DFT results

According to RPBE-D3//r2SCAN+rVV10, AlCl3 on the 2×1 reconstructed Si(100) surface terminated by one Br per dimer atom (coverage 0.85 per nm², intact) (remark: not checked against measurements) has an adsorption energy referenced to half a gas-phase Al2Cl6 molecule of 0.16 eV. According to r²SCAN, an B atom inserted into amorphous Ta2N (relaxed from the largest voids, mean over sites) (remark: a learned potential made the glass) has an electrons lost by B at the lowest-barrier hop's transition state (Bader analysis) of -0.83 e, a Bader volume of B at the saddle point of the lowest-barrier hop of 11.1 Å³, a magnetic moment of B at the saddle point of the jump with the lowest migration barrier of 0.0 μ_B and a distance from B to its nearest atom at the easiest hop's saddle of 1.94 Å.